1. a 4-layer stack of MoS2 in AbA BcB CaC AbA stacking, sites lettered from the bottom, anions in capitals, doped by two symmetric gates, carriers at 300 K, atoms held fixed: LDA (remark: not checked against measurements) carrier density in layer 3 from the bottom normalized to the total of 1×10¹³ electrons/cm² 0.21, carrier density in layer 4 from the bottom normalized to the total of 1×10¹³ electrons/cm² 0.06, carrier density in layer 1 from the bottom normalized to the total of 3×10¹³ electrons/cm² 0.34, carrier density in layer 2 from the bottom normalized to the total of 3×10¹³ electrons/cm² 0.33, carrier density in layer 3 from the bottom normalized to the total of 3×10¹³ electrons/cm² 0.23, carrier density in layer 4 from the bottom normalized to the total of 3×10¹³ electrons/cm² 0.11